Within rev-vdW-DF2, hexagonal AsSBr [P63mc] is found to have an energy of formation of -0.42 eV/atom.
tetragonal Ca4GeSe5 [I4] was studied in vdW-DF2, where its energy of formation equals -1.78 eV/atom.
Mo2IrRh [Pmm2] was studied in RPA@r2SCAN (remark: doubtful: it includes the strain energy of another functional's geometry), where its energy of formation equals -0.28 eV/atom.
tetragonal Co2AgAl3 [P4/mmm] was studied in GGA-PBEsol, where its energy of formation equals -0.44 eV/atom.